When orthorhombic CoPt2 (#63) is calculated with r²SCAN, the n(Co 3d) per atom summed over filled states is 7.6, the E_F-referenced center of mass of the occupied Co 3d partial DOS is -2.86 eV, the n(Pt 5d) per atom summed over filled states is 9.0 and the E_F-referenced center of mass of the occupied Pt 5d partial DOS is -3.65 eV.

When CaAg2F6 (P-1) is calculated with r²SCAN+rVV10, the n(Ag 4d) per atom summed over filled states is 9.3, the mean energy of the filled silver 4d states measured from the valence band edge is -2.13 eV, the n(F 2p) per atom summed over filled states is 5.7 and the mean energy of the filled fluorine 2p states measured from the valence band edge is -3.04 eV.

We ran r²SCAN+U on BiCu2F6 (P-1) and found that its n(Bi 6s) per atom summed over filled states is 1.9, its mean energy of the filled bismuth 6s states measured from the valence band edge is -9.63 eV, its n(Bi 6p) per atom summed over filled states is 0.9, its mean energy of the filled bismuth 6p states measured from the valence band edge is -6.69 eV, its n(Cu 3d) per atom summed over filled states is 9.5 and its mean energy of the filled copper 3d states measured from the valence band edge is -2.57 eV.

We ran r²SCAN+U on Ba3NiO4 (R-3) and found that its n(Ba 5p) per atom summed over filled states is 5.9, its mean energy of the filled barium 5p states measured from the valence band edge is -11.27 eV, its n(Ni 3d) per atom summed over filled states is 8.2, its mean energy of the filled nickel 3d states measured from the valence band edge is -3.13 eV, its n(O 2p) per atom summed over filled states is 5.4 and its mean energy of the filled oxygen 2p states measured from the valence band edge is -1.69 eV.

When monoclinic Cs2LiMn(CN)6 (#12) is calculated with r²SCAN, the n(N 2p) per atom summed over filled states is 3.6 and the mean energy of the filled nitrogen 2p states measured from the valence band edge is -3.79 eV.

We ran r²SCAN on tetragonal CoNiPd6 (#123) and found that its n(Co 3d) per atom summed over filled states is 7.5, its E_F-referenced center of mass of the occupied Co 3d partial DOS is -2.70 eV, its n(Ni 3d) per atom summed over filled states is 8.7, its E_F-referenced center of mass of the occupied Ni 3d partial DOS is -1.94 eV, its n(Pd 4d) per atom summed over filled states is 9.3 and its E_F-referenced center of mass of the occupied Pd 4d partial DOS is -2.89 eV.

When monoclinic Ba2Ni (#12) is calculated with r²SCAN+rVV10, the n(Ba 5p) per atom summed over filled states is 6.0, the E_F-referenced center of mass of the occupied Ba 5p partial DOS is -14.35 eV, the n(Ni 3d) per atom summed over filled states is 9.1 and the E_F-referenced center of mass of the occupied Ni 3d partial DOS is -1.73 eV.

We ran r²SCAN+rVV10 on rhombohedral K4Ce3AgS8 (#166) and found that its n(K 3p) per atom summed over filled states is 6.0, its E_F-referenced center of mass of the occupied K 3p partial DOS is -13.74 eV, its n(Ag 4d) per atom summed over filled states is 9.9, its E_F-referenced center of mass of the occupied Ag 4d partial DOS is -2.86 eV, its n(Ce 5d) per atom summed over filled states is 2.0 and its n(Ce 4f) per atom summed over filled states is 1.0.

When monoclinic K2CeBiTe4 (#10) is calculated with r²SCAN+rVV10, the n(K 3p) per atom summed over filled states is 6.0, the mean energy of the filled potassium 3p states measured from the valence band edge is -14.37 eV, the n(Ce 5d) per atom summed over filled states is 1.8, the n(Ce 4f) per atom summed over filled states is 1.2, the mean energy of the filled cerium 4f states measured from the valence band edge is -0.16 eV and the n(Bi 6s) per atom summed over filled states is 2.0.

When Co2NiAl (I-4m2) is calculated with r²SCAN, the n(Co 3d) per atom summed over filled states is 7.8, the E_F-referenced center of mass of the occupied Co 3d partial DOS is -2.90 eV, the n(Ni 3d) per atom summed over filled states is 8.9, the E_F-referenced center of mass of the occupied Ni 3d partial DOS is -2.53 eV, the n(Al 3p) per atom summed over filled states is 2.7 and the E_F-referenced center of mass of the occupied Al 3p partial DOS is -4.15 eV.

When tetragonal Pt2NiAl (#139) is calculated with r²SCAN, the n(Pt 5d) per atom summed over filled states is 9.0, the E_F-referenced center of mass of the occupied Pt 5d partial DOS is -3.95 eV, the n(Ni 3d) per atom summed over filled states is 8.8, the E_F-referenced center of mass of the occupied Ni 3d partial DOS is -1.91 eV, the n(Al 3p) per atom summed over filled states is 2.3 and the E_F-referenced center of mass of the occupied Al 3p partial DOS is -4.73 eV.

When rhombohedral BaLa2Rh (#160) is calculated with r²SCAN, the n(Ba 5p) per atom summed over filled states is 6.0, the E_F-referenced center of mass of the occupied Ba 5p partial DOS is -14.57 eV, the n(La 5d) per atom summed over filled states is 2.1, the E_F-referenced center of mass of the occupied La 5d partial DOS is -1.75 eV, the n(La 4f) per atom summed over filled states is 0.2 and the E_F-referenced center of mass of the occupied La 4f partial DOS is -2.22 eV.

We ran r²SCAN on cubic Ni4N and found that its n(Ni 3d) per atom summed over filled states is 8.7, its E_F-referenced center of mass of the occupied Ni 3d partial DOS is -2.00 eV, its n(N 2p) per atom summed over filled states is 4.3 and its E_F-referenced center of mass of the occupied N 2p partial DOS is -7.00 eV.

We ran r²SCAN+U on La2CuCoO6 (P21/c) and found that its n(Co 3d) per atom summed over filled states is 6.8, its mean energy of the filled cobalt 3d states measured from the valence band edge is -4.96 eV, its n(O 2p) per atom summed over filled states is 4.9 and its mean energy of the filled oxygen 2p states measured from the valence band edge is -2.66 eV.

We ran r²SCAN+rVV10 on monoclinic LiTl3Np2S6 (#12) and found that its n(S 3p) per atom summed over filled states is 4.5 and its mean energy of the filled sulfur 3p states measured from the valence band edge is -2.11 eV.

When Eu5Re2O12 (C2/m) is calculated with r²SCAN, the n(Eu 5d) per atom summed over filled states is 1.1, the E_F-referenced center of mass of the occupied Eu 5d partial DOS is -3.98 eV, the n(Eu 4f) per atom summed over filled states is 6.4, the E_F-referenced center of mass of the occupied Eu 4f partial DOS is -0.93 eV, the n(Re 5d) per atom summed over filled states is 4.3 and the E_F-referenced center of mass of the occupied Re 5d partial DOS is -5.91 eV.

When orthorhombic CoPt3 (#44) is calculated with r²SCAN, the n(Co 3d) per atom summed over filled states is 7.6, the E_F-referenced center of mass of the occupied Co 3d partial DOS is -2.89 eV, the n(Pt 5d) per atom summed over filled states is 9.0 and the E_F-referenced center of mass of the occupied Pt 5d partial DOS is -3.60 eV.

We ran r²SCAN+U+rVV10 on monoclinic K2Hg2NiBr8 (#12) and found that its n(Br 4p) per atom summed over filled states is 5.6 and its mean energy of the filled bromine 4p states measured from the valence band edge is -1.96 eV.

When monoclinic Sr6GeN2 (#12) is calculated with r²SCAN+rVV10, the n(Ge 4s) per atom summed over filled states is 1.7, the mean energy of the filled germanium 4s states measured from the valence band edge is -7.44 eV, the n(Ge 4p) per atom summed over filled states is 4.3, the mean energy of the filled germanium 4p states measured from the valence band edge is -1.08 eV, the n(N 2p) per atom summed over filled states is 4.9 and the mean energy of the filled nitrogen 2p states measured from the valence band edge is -1.73 eV.

We ran r²SCAN on Li2CrTiSe4 (P2/m) and found that its n(Cr 3d) per atom summed over filled states is 4.7, its E_F-referenced center of mass of the occupied Cr 3d partial DOS is -2.92 eV, its n(Ti 3d) per atom summed over filled states is 2.7, its E_F-referenced center of mass of the occupied Ti 3d partial DOS is -2.60 eV, its n(Se 4p) per atom summed over filled states is 4.9 and its E_F-referenced center of mass of the occupied Se 4p partial DOS is -3.57 eV.

We ran r²SCAN on cubic Yb2MnH6 (#225) and found that its n(H 1s) per atom summed over filled states is 1.1 and its E_F-referenced center of mass of the occupied H 1s partial DOS is -4.74 eV.

When monoclinic Y2ScC2 (#12) is calculated with r²SCAN, the n(Y 4d) per atom summed over filled states is 1.9, the n(Sc 3d) per atom summed over filled states is 1.6, the n(C 2p) per atom summed over filled states is 3.4 and the mean energy of the filled carbon 2p states measured from the valence band edge is -1.37 eV.

We ran r²SCAN+rVV10 on cubic Ba8SbP4 (#216) and found that its n(P 3p) per atom summed over filled states is 5.0 and its mean energy of the filled phosphorus 3p states measured from the valence band edge is -1.22 eV.

When monoclinic Tl2Hg2NiCl8 (#12) is calculated with r²SCAN+U+rVV10, the n(Tl 6s) per atom summed over filled states is 2.0, the mean energy of the filled thallium 6s states measured from the valence band edge is -2.67 eV, the n(Tl 6p) per atom summed over filled states is 0.8, the n(Hg 5d) per atom summed over filled states is 9.9, the mean energy of the filled mercury 5d states measured from the valence band edge is -5.99 eV and the n(Ni 3d) per atom summed over filled states is 8.2.

We ran r²SCAN+rVV10 on monoclinic Ca6SiN2 (#12) and found that its n(Si 3p) per atom summed over filled states is 4.3, its mean energy of the filled silicon 3p states measured from the valence band edge is -1.30 eV, its n(N 2p) per atom summed over filled states is 4.9 and its mean energy of the filled nitrogen 2p states measured from the valence band edge is -2.18 eV.

When triclinic K2Mn2Br7 (#2) is calculated with r²SCAN+U+rVV10, the n(K 3p) per atom summed over filled states is 6.0, the mean energy of the filled potassium 3p states measured from the valence band edge is -12.23 eV, the n(Mn 3d) per atom summed over filled states is 5.2, the mean energy of the filled manganese 3d states measured from the valence band edge is -3.46 eV, the n(Br 4p) per atom summed over filled states is 5.6 and the mean energy of the filled bromine 4p states measured from the valence band edge is -1.64 eV.

We ran r²SCAN on SrRhF6 (P-1) and found that its n(Rh 4d) per atom summed over filled states is 6.6, its mean energy of the filled rhodium 4d states measured from the valence band edge is -3.29 eV, its n(F 2p) per atom summed over filled states is 5.6 and its mean energy of the filled fluorine 2p states measured from the valence band edge is -3.68 eV.

We ran r²SCAN on monoclinic Nb2Mn3Ir (#5) and found that its n(Nb 4d) per atom summed over filled states is 4.3, its E_F-referenced center of mass of the occupied Nb 4d partial DOS is -2.06 eV, its n(Mn 3d) per atom summed over filled states is 5.6, its E_F-referenced center of mass of the occupied Mn 3d partial DOS is -2.84 eV, its n(Ir 5d) per atom summed over filled states is 7.9 and its E_F-referenced center of mass of the occupied Ir 5d partial DOS is -3.68 eV.

We ran r²SCAN+rVV10 on monoclinic FePd2Se6 (#12) and found that its n(Fe 3d) per atom summed over filled states is 6.4, its E_F-referenced center of mass of the occupied Fe 3d partial DOS is -3.28 eV, its n(Pd 4d) per atom summed over filled states is 8.7, its E_F-referenced center of mass of the occupied Pd 4d partial DOS is -4.21 eV, its n(Se 4p) per atom summed over filled states is 4.3 and its E_F-referenced center of mass of the occupied Se 4p partial DOS is -3.35 eV.

When Li6AgU2N6 (P-31c) is calculated with r²SCAN, the n(Ag 4d) per atom summed over filled states is 9.8, the mean energy of the filled silver 4d states measured from the valence band edge is -4.16 eV, the n(U 6d) per atom summed over filled states is 2.0, the mean energy of the filled uranium 6d states measured from the valence band edge is -3.94 eV, the n(U 5f) per atom summed over filled states is 2.6 and the mean energy of the filled uranium 5f states measured from the valence band edge is -2.01 eV.

We ran r²SCAN on orthorhombic NiCo3Cr8S16 (#25) and found that its n(Ni 3d) per atom summed over filled states is 8.4, its mean energy of the filled nickel 3d states measured from the valence band edge is -2.76 eV, its n(Co 3d) per atom summed over filled states is 7.4, its mean energy of the filled cobalt 3d states measured from the valence band edge is -2.68 eV, its n(Cr 3d) per atom summed over filled states is 4.7 and its mean energy of the filled chromium 3d states measured from the valence band edge is -2.40 eV.

When orthorhombic Ba4MgSbO8 (#65) is calculated with r²SCAN, the n(O 2p) per atom summed over filled states is 5.3 and the E_F-referenced center of mass of the occupied O 2p partial DOS is -1.54 eV.